DFT results

| compound | space group | system | functional | remark | result |
|---|---|---|---|---|---|
| Ag2 I4 Zn1 | Pmn21, orthorhombic | Cd_{Zn} defect, 1 in 4 | HSE06 hybrid DFT | - | substitution energy 0.0 eV |
| Br3 K1 Sn1 | Cmcm, orthorhombic | (100) surface plane, 6.4 Å film | HSE06 hybrid DFT | - | calculated band gap 1.9 eV |
| Mg5IrPd4 | P4/mmm | Cu substituting for Ir, 1 in 4 | r2SCAN meta-GGA | - | substitution energy 0.4 eV |
| L12 NbRu3 | - | Ir_{Nb} defect, 1 in 8 | r2SCAN meta-GGA | - | lattice constant a 3.864 Å; mean distance from the doped site to its 12 nearest neighbours 2.678 Å; change in volume per atom -0.579 % |
| Au3Ag7In2 | P3m1 | Li substituting for Ag (site 1 of 7), 1 in 28 | HSE06 hybrid DFT | doubtful: it includes the strain energy of another functional's geometry | substitution energy -0.7 eV |
| Sc5 Te3 | P-31m, trigonal | Lu_{Sc} defect (5-fold site), 1 in 30 | r²SCAN+SOC | - | density of states within about 0.4 eV of the Fermi level 0.801 states/eV per atom |
| Ca5 H1 P3 | P63/mcm, hexagonal | V_{H}^{0} defect, 36-atom cell | r2SCAN meta-GGA | - | net spin moment of the cell 1 μB; largest spin moment on one atom 0.034 μB |
| CsCl-type PdAl | - | vanadium-for-Al substitution, 1 in 16 | r2SCAN meta-GGA | - | lattice constant a 3.057 Å; mean distance from the doped site to its 8 nearest neighbours 2.716 Å; change in volume per atom 0.516 % |
| In1 Ir2 Si1 Sr2 | P4mm, tetragonal | Ba_{Sr} defect (9-fold site), 1 in 8 | BEEF-vdW | - | density of states within about 0.4 eV of the Fermi level 0.494 states/eV per atom |
| NaCl-type NpAs | - | (001) surface plane, 5.7 Å film | PBEsol+SOC | - | density of states within about 0.2 eV of the Fermi level 2.885 states/eV per atom; largest spin moment on one atom 3.389 μB; largest orbital moment on one atom, in size 3.458 μB |
| TaNbVW | F-43m | (110) surface, 9.0 Å film | GGA-PBEsol | - | density of states within about 0.2 eV of the Fermi level 1.149 states/eV per atom |
| Ag6 Au2 Sb1 | Immm, orthorhombic | (010) surface plane, 4.3 Å film | HISS | - | density of states within about 0.2 eV of the Fermi level 0.289 states/eV per atom |